{"compound": "N-terminated (111) interface of NaCl-structure TaN with (111)-oriented FCC Al", "system": "listed from the bottom up, matched at 13:16 surface cells, strained by up to 0.4%, each crystal's close-packed rows turned from the last one's by 14°", "method": "r2SCAN", "remark": "this method missed its lab check; an idealized interface; a layer is distorted or partly rebuilt; counted to the lower form of the bare face", "work of adhesion (between the lower TaN and the upper Al) [J/m²]": 1.56}
{"compound": "bcc Mo(110) / 4 atomic planes of CsCl-type NiAl(110) / bcc Mo(110) junction", "system": "listed from the bottom up, matched at 6:4:6 surface cells, strained by up to 3.1%, each crystal's close-packed rows turned from the last one's by 16° then 16°", "method": "r2SCAN", "remark": "this method missed its lab check; an idealized interface", "work of adhesion (between the NiAl and the upper Mo) [J/m²]": 3.71}
{"compound": "bcc Mo(110) / 15 atomic planes of O-terminated monoclinic MoO2(010) / bcc Mo(110) junction", "system": "listed from the bottom up, matched at 12:3:12 surface cells, strained by up to 2.8%, each crystal's close-packed rows turned from the last one's by 12° then 12°", "method": "r2SCAN", "remark": "this method missed its lab check; an idealized interface; a layer is distorted or partly rebuilt", "work of adhesion (between the lower Mo and the MoO2) [J/m²]": 2.56}
{"compound": "the CsCl-type RuAl(110) / one sheet of h-BN / CsCl-type RuAl(110) junction", "system": "listed from the bottom up, matched at 5:12:5 surface cells, strained by up to 1.4%, each crystal's close-packed rows turned from the last one's by 5° then 5°, taking the sheet's zigzag rows", "method": "r²SCAN+rVV10", "remark": "the same calculation in r2SCAN missed its lab check; an idealized interface; a layer is distorted or partly rebuilt; it has moments that may be an artifact", "work of adhesion (between the lower RuAl and the h-BN) [J/m²]": 0.85}